DFT results

Task: estimate the optB88-vdW//rev-vdW-DF2 result for RhF* → Rh* + F* dissociation on Si-terminated RhSi(011) (MnP type, axes b < a < c) (remark: this method puts whole depositions too far uphill; a bond is so stretched that an adsorbate may be little more than its pieces).
Answer: ΔEr (each adsorbed species calculated separately) -0.83 eV

Q: What does HSE06 give for an arsenic self-interstitial in zinc-blende GaAs (lowest-energy configuration for each charge state)?
A: The Fermi level above EV at which the stable charge state changes between +1 and 0, for a hydrostatic volume change of -1.5% is 0.895 eV and the (+1/0) charge transition level above the VBM at -1% strain under uniaxial stress along [110], most favorable defect orientation is 0.866 eV.

Task: estimate the HSE06 on r²SCAN geometries result for a Ga atom (bonded to 4 O; 3.36 Å from the defect) at an O vacancy holding one H (charge +1; as H on metal; the missing O was bonded to 1 In and 2 Ga; nearest metals Ga at 2.1 Å, Ga at 2.5 Å, In at 3.1 Å, Ga at 3.2 Å and Ga at 3.6 Å) in amorphous In-Ga-O with In:Ga = 2:1 (remark: such values missed their lab check; a learned potential made the glass; the sign means little, as η is near 1).
Answer: nuclear quadrupole coupling constant C_Q of ⁷¹Ga 17.8 MHz

Task: estimate the ωB97M-V/SMD//B3LYP-D4 with no outer waters result for [Cu(C₃H₆NO₂)(H₂O)₄]+ in water (octahedral, doublet, ligand bound by 1 amine N and 1 carboxyl O; ligand, in any protonation state: β-alaninate).
Answer: Wiberg index of the copper–carboxyl oxygen bond 0.24, Cu–N(amine) Wiberg bond index 0.28, minimum copper–water Wiberg bond index 0.06 and largest Cu–water Wiberg bond order 0.15

Task: estimate the r²SCAN-D4/SMD//B3LYP-D4 result for the aqueous GeF₃-OSiH₃ + HCl reaction (Ge–O cleavage, SiGe oxide cluster model) (associative reaction path, 1 M etchant as a preformed complex, 3 added explicit waters) (remark: this method missed its lab check).
Answer: activation free energy at 25 °C (largest rise from the reactants or any earlier minimum) 35.1 kJ/mol and log10(k_Eyring/s⁻¹) per bond at 25 °C with 1 mol/L pre-associated etchant 6.6

Q: What does LAK on r²SCAN geometries give for a Zn atom (neighbours O at 1.91, 1.97, 2.00 and 2.31 Å; nearest metal Ga at 2.82 Å; 2.06 Å from the defect) at an O vacancy (charge +1; the missing O was bonded to 2 Ga and 1 Zn; nearest metals Ga at 1.8 Å, Ga at 1.8 Å, Zn at 2.1 Å, Ga at 2.9 Å and Zn at 3.5 Å) in amorphous In-Ga-Zn-O (In:Ga:Zn = 1:3:2) (remark: a learned potential made the glass; this form is never the stable one in HSE06)?
A: The s-like net spin within the atom's PAW radius is -0.004 electrons, the spin-up minus spin-down p occupancy of the atom's PAW sphere is 0.009 electrons and the d component of the site-projected spin magnetisation (PAW sphere) is 0.015 electrons.

Task: estimate the PBEsol on r²SCAN geometries result for silicon impurity atoms dissolved in Mo (Im-3m) (remark: the same calculation in r2SCAN missed its lab check on differences between solutes).
Answer: Q_vac (equilibrium, from the most stable site) 4.14 eV

Q: What does RPBE//r²SCAN+rVV10 give for the ligand transfer F* + SiCl4 → Cl* + SiFCl3, which hands Cl to the added Al atom (originally bonded to 5 F; already with 1 Cl in place of as many F) on α-AlF₃(01-12) with a single AlF₃ ad-unit (1.92 nm² slab cell) (remark: r2SCAN+rVV10 missed its lab check on barriers; a lower path may exist; the barrier may be largely the molecule's release from another site)?
A: The activation energy from the adsorbed state is 1.37 eV, the saddle-point energy relative to the separated reactants is 1.73 eV, the reverse reaction barrier with the products still adsorbed is 1.48 eV and the max_(i<j) (Ej − Ei) along the reaction path, including desorption is 1.73 eV.

Task: estimate the r²SCAN+rVV10 result for a 5-atom Rh cluster on a free monolayer of MoS2, with one top S in 16 missing (lowest form found, unreacted with the surface) (remark: this method missed its lab check; each separated part has a vacancy of its own).
Answer: energy gain per atom on clustering of isolated adatoms (positive if clustering is favorable) -0.66 eV and fragmentation energy, N → 3 + 2 atoms, both fragments adsorbed -0.70 eV

Q: What does r²SCAN+rVV10 give for adsorption structure of HfI₄ on dehydrated a-SiO₂ bearing 1.4 free OH nm⁻² and strained, surface-exposed silicon atoms (associative (non-dissociative) adsorption at 0.69 nm⁻²) (remark: one small patch, and a learned potential made the glass; the surface is metastable, as it has a lower form; at best metastable, as a reacted form is lower in r2SCAN+rVV10)?
A: The shortest Hf-O bond length between adsorbate and surface is 2.27 Å, the shortest H-bond distance r(H···I), surface O-H donor is 2.80 Å and the largest Hf-I bond length change upon adsorption is 0.101 Å.

Task: estimate the HSE06 (partly with r²SCAN force constants) + T-matrix and Boltzmann transport result for substitutional tungsten on the boron site in BN (F-43m) (electrically neutral, paramagnetic with 1 unpaired e⁻) (remark: the same calculation in r2SCAN missed its lab check; leaves out scattering by the defect's spin or reorientation; from a small supercell, whose images affect the defect strongly; the force constants are rough).
Answer: defect concentration for a 10% reduction in lattice thermal conductivity at 300 K 1.8e+18 cm^-3 and defect concentration for a 50% reduction in lattice thermal conductivity at 300 K 3.6e+19 cm^-3

Q: What does rev-vdW-DF2 give for interstitial hydrogen just below the iridium (111) surface (H in its lowest-energy position at 2.15–4.3 Å depth, 1.7 atoms nm⁻²) (remark: this method missed its lab check on pure metals)?
A: The dissociative absorption energy of gaseous H₂ per H atom (negative for exothermic uptake) is 1.04 eV and the relative energy (on-surface hydrogen taken as zero) is 1.53 eV.

Task: estimate the PBE0-D3(BJ)//ωB97X-D3(BJ) result for the gas-phase dissociative ionization e⁻ + ZnEt(NHMe) → Zn(NHMe)⁺ + C2H5 + 2 e⁻ (remark: not checked against measurements; a ground state's spin is unsure).
Answer: thermodynamic threshold energy at 0 K 10.47 eV

Task: estimate the r2SCAN result for Ge (Fd-3m) (relaxed [111] tensile loading at a fixed hydrostatic pressure of 8 GPa, with the pressurized crystal as the stress and strain reference).
Answer: ΔV/V0 at 1% tensile strain 0.6 %, ΔV/V0 at 2.5% tensile strain 1.5 %, ΔV/V0 at 5% tensile strain 3.1 %, ΔV/V0 at 7.5% tensile strain 4.7 %, ΔV/V0 at 10% tensile strain 6.4 % and ΔV/V0 at 12.5% tensile strain 8.2 %

Task: estimate the ωB97M-V//ωB97X-D3(BJ) result for the product-side complex on the gas-phase ligand-exchange pathway from MoCl₄ + AlH(CH₃)₂ to MoHCl₃ + Al(CH₃)₂Cl (triplet state) (remark: not checked against measurements).
Answer: relative enthalpy at 298 K (vs. separated reactants) -153.8 kJ/mol

Task: estimate the PBEsol result for perovskite SrHfO3 with 1 Sc for Hf and 1 Nb for Hf in 8 formula units (lowest arrangement found, stress-free, space group P-1, pseudocubic axes a ≤ b ≤ c) (remark: not checked against measurements).
Answer: cell parameter a 4.054 Å, lattice constant b 4.059 Å, c-axis length 4.061 Å, V per formula unit 66.82 Å3, average inter-octahedral bond angle at the shared anions 157.2 ° and greatest deviation of any interaxial angle from 90° 0.4 °